Calculated properties

According to RPBE, ordinary Ga–O bond in the vicinity of the interface of amorphous HfO$_{2}$ on amorphous InGa$_{3}$Zn$_{2}$O$_{8}$ (2.2 Å into the amorphous InGa3Zn2O8 from interface 1, total charge 0, reaction: Ga-O + NH3 → Ga-NH2 + H-O) (remark: one path at one site in one model; more than one step, with one saddle converged; no saddle lies above both ends; not checked against measurements) has a forward barrier of 0.91 eV.